Computed values

r2SCAN+rVV10 predicts that a platinum adatom on copper (100) has a distance to the nearest Cu atom (at its lowest site) of 2.44 Å, a height above the clean surface's outermost atom (at its lowest site) of 1.64 Å, a Bader charge (at its lowest site) of -0.56 e and a magnitude of its Hirshfeld spin moment (at its lowest site) of 0.00 μB.